Simulation summary

Task: estimate the PBE0-D3(BJ) on r2SCAN+rVV10 geometries result for one H2 molecule in amorphous As2Se3 (at one cell's bottleneck, centred 2.2 Å from the nearest atom of the undisturbed glass, closest contact H to Se 2.59 Å) (remark: not checked against measurements; a learned potential made the glass; a lower path may be missing).
Answer: barrier to permeation (highest point of the easiest path through the glass, relative to the free gas) 0.41 eV and barrier to diffusion (highest point of the easiest path through the glass, relative to the lowest site) 0.53 eV

Task: estimate the r2SCAN+rVV10 result for a near-interface Ga dangling bond with three N back-bonds at SiO2 on both polar faces of GaN (0.7 Å into the GaN from interface 1, the Ga face, (0001), of GaN against SiO2, total charge 0, reaction: Ga• + HCl → Ga-Cl + H) (remark: one path at one site in one model; the released atom ends up bonded, not free; an end point may not be fully relaxed; not checked against measurements).
Answer: energy of the final state relative to the neutral dangling bond alone and HCl in the gas 0.64 eV

Q: What does r2SCAN on HSE06 geometries give for Ca on Y's site next to Hf on Y's site in cubic Y2O3 (Ia-3) (charge +1, spin 1/2, on the Y site with 6 O at a mean 2.28 Å and the Y site with 6 O at a mean 2.28 Å, about C1 symmetry, nucleus: Ca with 6 O at 2.34 to 2.51 Å, part of the defect, 2.51 Å from the atom with the most spin) (remark: the isotropic part lacks core polarization)?
A: The isotropic ⁴³Ca hyperfine coupling a is 1.10 MHz and the axial ⁴³Ca hyperfine coupling b (A∥ = a + 2b) is -0.41 MHz.

Task: estimate the DFT (r2SCAN) result for a Ge dangling bond (Ge_3≡Ge•) with added F near the GeO2/Ge(001) interface (z = 0.8 Å into Ge, with z = 0 at interface 1) (remark: one site in one model; the site was built around H, so may be tight; a lower structure may be missing; not checked against measurements).
Answer: binding energy (positive if bound) relative to interstitial F 7.5 Å into the Ge (Fermi level at the VBM of Ge) 1.57 eV, binding energy (positive if bound) relative to interstitial F 7.5 Å into the Ge (Fermi level at mid-gap of Ge) 1.30 eV and binding energy (positive if bound) relative to interstitial F 7.5 Å into the Ge (Fermi level at the CBM of Ge) 1.04 eV

Q: What does rev-vdW-DF2//r2SCAN+rVV10 give for the reaction O-H* + Al(NMe2)3 → O-Al(NMe2)2* + HNMe2 (first ligand exchange) on α-cristobalite SiO2(101) with a single-silanol density of 4.9 nm⁻² (1.63 nm² surface cell) (remark: not checked against measurements)?
A: The adsorption energy before reaction (negative if bound) is -1.48 eV, the reaction energy (from the separated reactants to the separated products) is -1.29 eV, the reaction energy (from the separated reactants to the separated products, at the best site found) is -2.00 eV, the reaction energy (from the separated reactants to the adsorbed products, before desorption) is -3.04 eV and the desorption energy of the gaseous product is 1.75 eV.

Task: estimate the HISS + transition-state theory with a kT/h prefactor result for V_O near the HfSiO4/Si(001) interface (0.7 Å into the amorphous HfSiO4 from interface 2, the lower (001) face of Si against HfSiO4, total charge +1, reaction: H in the O vacancy → the vacancy + H on a nearby anion) (remark: one path at one site in one model; not checked against measurements).
Answer: log10 of the zero-point-corrected forward rate per second (at 125 °C) -15.1, log10 of the zero-point-corrected forward rate per second (at 400 °C) -3.4, log10 of the zero-point-corrected reverse rate per second (at 125 °C) 0.5 and log10 of the zero-point-corrected reverse rate per second (at 400 °C) 5.8

Q: What does a mean-field microkinetic model on r2SCAN+rVV10//rev-vdW-DF2 (worse than guessing on published processes) give for Cu growth on Cu(111) by thermal ALD from Cu(cyclopentadienyl)(P(CH3)3) and then N2O (doses: 10 Pa for 2 s then 100 Pa for 10 s, with 5 s purges) (remark: this model missed its lab check; the precursor already loosens a ligand as it lands; the model has no sink for the precursor's carbon, so any that stays limits growth; saturation is unsure, as dense layers rebuild the surface)?
A: The lowest temperature of the ALD window (scanned from 50 to 400 °C) is 325 °C.

Q: What does r2SCAN+rVV10 give for the reaction Ti(NMe2)4 → Ti(NMe2)3* + NMe2* (dissociative adsorption) on Ti(0001) surface, no adsorbates or surface termination groups (surface cell area 1.19 nm²) (remark: this method missed its lab check on barriers; a higher saddle may lie on the way; r2SCAN+rVV10's magnetism here may be an artefact; the saddle covers only a later part of the step; the saddle covers only part of the step)?
A: The reverse barrier is 0.07 eV.

Q: What does r2SCAN+rVV10 give for a lone manganese (Mn) atom on free-standing monolayer h-BN with an isolated B vacancy, lattice stretched 4% in both in-plane directions (remark: this method missed its lab check)?
A: The binding energy (at its deepest site, against the free atom, positive if bound) is 8.39 eV, the energy relative to the free atom (at the transition state for passing through) is -8.20 eV, the energy relative to bulk Mn (at its deepest site) is -4.93 eV, the energy relative to bulk Mn (at the transition state for passing through) is -4.75 eV, the energy relative to an adatom on the pristine sheet (at its deepest site) is -8.22 eV and the energy relative to an adatom on the pristine sheet (at the transition state for passing through) is -8.04 eV.

Task: estimate the LAK on r2SCAN geometries result for AlP (F-43m) with 6.25% of the P atoms replaced by Te (1.5×10²¹ cm⁻³) (non-SOC calculation, ordered array of neutral impurities, host at its undoped r2SCAN lattice constants) (remark: not checked against measurements).
Answer: Fermi level above the conduction band edge 0.435 eV

Q: What does DFT (r2SCAN) give for Rh diffusing by the vacancy mechanism in titanium tantalum nitride (TiTaN2) (I41/amd, tetragonal) (ordered-alloy cell, substitutional defect at N as a complex with a N monovacancy) (remark: this method missed its lab check; diffusion in real samples may be far faster)?
A: The activation energy of diffusion with equilibrium vacancies (against N2) is 4.12 eV.

Task: estimate the r2SCAN on HSE06 geometries result for Mg on Al's site next to Ti on Al's site in wurtzite AlN (P63mc) (charge -1, spin 1/2, about Cs symmetry, nucleus: Al with 4 N at 1.85 to 1.90 Å, 3.18 Å from the atom with the most spin, mean of 2 alike) (remark: the isotropic part lacks core polarization).
Answer: isotropic ²⁷Al hyperfine coupling a 13.4 MHz and axial ²⁷Al hyperfine coupling b (A∥ = a + 2b) 1.01 MHz

Q: What does r2SCAN-D4//ωB97X-D3(BJ) give for the neutral-acac loss channel Mg(OH)(acac) + e⁻ → Mg(OH)⁻ + acac for the isolated molecule (acac: acetylacetonato) (remark: not checked against measurements)?
A: The thermochemical threshold energy at 0 K is 4.03 eV.

Q: What does r2SCAN+rVV10 give for zinc blende GaN with Li on 4.17% of the cation sites and Ta on 4.17% of the cation sites (stress-free, one quasi-random Ga44Li2Ta2N48 cell)?
A: The volume per cation site is 22.89 Å³.

Task: estimate the HSE06 (partly with r2SCAN force constants) + T-matrix and Boltzmann transport result for Ba replacing C in 4H-SiC (4H polytype, hexagonal carbon site, q = +2, 2 unpaired spins, without phonon-carrier scattering, defect density 1e20 cm⁻³) (remark: the same calculation in r2SCAN missed its lab check on dopants that give free carriers; the defect's scattering is probably a little low; leaves out scattering by the defect's spin or reorientation; from a small supercell, whose images affect the defect strongly).
Answer: mean phonon-defect scattering rate from the force-constant change alone (2 THz) 0.38 ns⁻¹, mean phonon-defect scattering rate from the force-constant change alone (3 THz) 2.4 ns⁻¹, mean phonon-defect scattering rate from the force-constant change alone (4 THz) 11 ns⁻¹, mean phonon-defect scattering rate from the force-constant change alone (6 THz) 230 ns⁻¹, mean phonon-defect scattering rate from the force-constant change alone (8 THz) 160 ns⁻¹ and mean phonon-defect scattering rate from the force-constant change alone (12 THz) 170 ns⁻¹

Q: What does r2SCAN+rVV10 with HSE06 band edges give for Se on Te's site in rhombohedral Bi2Te3 (R-3m) (on the 3a site with 6 Bi neighbours at a mean 3.27 Å, with the pure elements as reservoirs) (remark: not checked against measurements)?
A: The formation energy with Fermi level in mid gap is -0.26 eV and the most stable charge with Fermi level in mid gap is 0.00 e.

Q: What does optB88-vdW//rev-vdW-DF2 give for the reaction Ir(acac)(CO)2* → Ir(CO)2* + acac* on Ir(211) precovered with 2.2 Si per nm² (1.82 nm² cell, acac: acetylacetonate) (remark: the same calculation in rev-vdW-DF2 missed its lab check on clean surfaces' barriers; the saddle has no imaginary mode on a rigid slab)?
A: The activation barrier from the adsorbed reactant is 0.72 eV and the energy of the transition state relative to the gas-phase reactant is -2.60 eV.

Task: estimate the DD-r2SCAN + one-dimensional multiphonon theory with HSE06 coupling result for the complex formed by a substitutional Zn impurity and the O interstitial in c-Si (net spin moment: 0 μB for charge 0, 1 μB for charge -1, metastable defect configuration for charge 0) (remark: from an extrapolated curve; such values missed their lab check badly, and real capture can be far faster).
Answer: direct multiphonon capture cross-section at 300 K (electron capture at charge 0) 7.1e-15 cm²

Q: What does r2SCAN+rVV10 give for the etch step CH3Cl(g) → CH3 (on 3 Ta) + Cl (on 3 Ta) (CH3Cl breaking its C-Cl bond) on bare θ-TaN(0001), ending in Ta (0.89 nm² cell) (remark: not checked against measurements; its electronic state is in doubt; the surface is metastable, as it has a lower form)?
A: The adsorption energy before reaction (negative if bound) is -1.13 eV and the reaction energy (from the separated reactants to the product) is -4.67 eV.

Task: estimate the HSE06 on r2SCAN geometries result for a Ga atom (bonded to 4 O; 3.86 Å from the defect) at an O vacancy holding one H (charge -1; as H on metal; the missing O was bonded to 1 Ga and 3 Zn; nearest metals Zn at 1.7 Å, Ga at 1.7 Å, Zn at 1.8 Å, Zn at 2.1 Å and Zn at 3.7 Å) in amorphous oxide of Ga and Zn in the atomic ratio 1:1 (remark: such values missed their lab check; a learned potential made the glass; it may ionize in a larger cell; metals trap two of the electrons).
Answer: quadrupole coupling C_Q of ⁷¹Ga -19.6 MHz

Q: What does hybrid DFT (HSE06) give for interstitial Pt in α-Al2O3 (R-3c) (charge +1, spin 1/2, about C1 symmetry)?
A: The net spin on all the Al atoms is -0.02 electrons, the net spin on all the O atoms is 0.35 electrons and the net spin on all the Pt atoms is 0.67 electrons.

Task: estimate the r2SCAN on HSE06 geometries result for the complex formed by Si replacing La and a native O interstitial in hexagonal La2O3 (P-3m1, trigonal) (charge +2, spin 1/2, about Cs symmetry, nucleus: Si with 4 O at 1.65 to 1.68 Å, part of the defect, 2.96 Å from the atom with the most spin).
Answer: net spin on the atom (in its Voronoi cell) -0.002 electrons

Task: estimate the HSE06 on r2SCAN geometries result for an In atom (with a share of the trapped electrons; neighbours O at 2.13, 2.15, 2.31 and 2.49 Å; nearest metal Zn at 2.71 Å; 1.71 Å from the defect) at an O vacancy with one H 3.9 Å away (charge -1; as H on metal; the missing O was bonded to 1 In and 3 Zn; the metals nearest to the vacant site are In at 1.7 Å, Zn at 1.8 Å, In at 2.4 Å, In at 2.5 Å and Zn at 3.2 Å) in amorphous oxide of In and Zn in the atomic ratio 1:2 (remark: such values missed their lab check, which had only other elements; a learned potential made the glass; it may ionize in a larger cell; metals trap two of the electrons, and in HSE06 such forms are almost never as stable as charge +1; includes a lasting rearrangement of the glass; the sign means little, as η is near 1).
Answer: quadrupole coupling C_Q of ¹¹⁵In -264 MHz and field-gradient asymmetry η 0.93

Q: What does DFT (r2SCAN) give for a freestanding 2.35-nm-thick (112)-oriented thin film of intermetallic Al3Hf (I4/mmm, tetragonal) (TiAl3-type structure, 10-atomic-layer film) (remark: this method missed its lab check on elements' work functions)?
A: The work function is 4.05 eV.

Task: estimate the DFT (LDA) result for lanthanum-doped ZrO2, antipolar orthorhombic phase (Pbca), 6.25% of cation sites doped, 1.56% of oxygen sites vacant as compensation (coherent with the (001) plane of the polar phase at -2% biaxial strain, in its own most stable orientation, one SQS supercell (Zr30La2O63)) (remark: not checked against measurements).
Answer: shortest edge of the pseudocubic cell 4.941 Å, middle edge of the pseudocubic cell 5.134 Å and longest edge of the pseudocubic cell 5.247 Å

Task: estimate the r2SCAN+rVV10 result for (001)-oriented polar orthorhombic Hf0.5Zr0.5O2 (space group Pca2_1) between short-circuited (110)-oriented molybdenum electrodes (8 cation planes thick, ordered alloy, bcc Mo strained to fit the film, abrupt single-domain model, polarization counted from cubic fluorite, with Al in place of the metal of the electrode's first plane at its top interface, polarized toward the top interface, planes counted from the interface that the polarization points away from) (remark: not checked against measurements).
Answer: density of states at the Fermi level in cation plane 7 0.024 per eV per cation and density of states at the Fermi level in cation plane 8 0.18 per eV per cation

Q: What does DFT (r2SCAN) give for a Zn atom (bonded to 4 O; 3.46 Å from the defect) at an O vacancy holding one H (charge +1; as H on metal; the missing O was bonded to 2 In and 1 Ga; nearest metals In at 1.9 Å, In at 2.1 Å, Ga at 2.7 Å, Ga at 3.1 Å and Ga at 3.4 Å) in amorphous mixed oxide of indium, gallium and zinc in the atomic proportions 3:2:1 (remark: such values missed their lab check; a learned potential made the glass)?
A: The quadrupole coupling C_Q of ⁶⁷Zn is 22.8 MHz and the field-gradient asymmetry η is 0.30.

Q: What does rev-vdW-DF2 on r2SCAN+rVV10 geometries give for one N atom on free-standing monolayer h-BN with a four-atom hole (one B and its three neighbours) (at the transition state for passing through) (remark: bonds of the sheet break open; changing places with one of the sheet's atoms may be far easier)?
A: The net spin moment is 1 μB.

Q: What does PBEsol ΔSCF on r2SCAN geometries give for the complex formed by Ca replacing La and F replacing O in rhombohedral LaAlO3 (charge 0, atom: Ca with 1 F at 2.51 Å, 11 O at 2.52 to 2.87 Å and 2 Al at 3.15 Å, part of the defect) (remark: such values missed their lab check, which had only other elements)?
A: The core-level Ca 2p binding-energy shift (relative to Ca on La's site at charge -1) is 0.26 eV.

Task: estimate the DFT-PBEsol result for the band of the antisymmetric deformation of CH3 bonded to N (mixed with the umbrella of CH3 bonded to N; the higher in wavenumber of 2 such; 16 modes per cell) at the reacting site after the step Ta(NMe2)5 → Ta(NMe2)4* + NMe2* on Ru(0001) with no preadsorbed species (1.0 nm² supercell) (remark: not checked against measurements; another conformer than in r2SCAN+rVV10; the product may have lower forms).
Answer: infrared intensity (per cell, field normal to the surface) 11 km/mol

Task: estimate the transition-state theory with Eckart tunneling on ωB97M-V//ωB97X-D3(BJ) (ωB97X-V for some structures) result for gas-phase ligand exchange between WH3(O)F and SiH4 to form WH4(O) and SiH3F (remark: not checked against measurements).
Answer: log10 of the rate constant in cm³ molecule⁻¹ s⁻¹ (100 °C, high-pressure limit) -21.2, log10 of the rate constant in cm³ molecule⁻¹ s⁻¹ (200 °C, high-pressure limit) -19.5, log10 of the rate constant in cm³ molecule⁻¹ s⁻¹ (300 °C, high-pressure limit) -18.4 and log10 of the rate constant in cm³ molecule⁻¹ s⁻¹ (400 °C, high-pressure limit) -17.6

Q: What does r2SCAN ΔSCF on r2SCAN+rVV10 geometries give for a C atom (bonded to H and 2 O) of intact adsorbed HCOOH on hydroxyl-covered β-Ga2O3(010) slab with 5.8 terminal and 5.8 bridging OH per nm² of surface (adsorption density 0.73 nm⁻²) (remark: not checked against measurements; partly dissociated, with a bond stretched by over 18%; at best metastable, as a reacted form is lower)?
A: The initial-state part of the C 1s shift (relative to C bonded to H and 2 O in gaseous HCOOH) is 0.59 eV.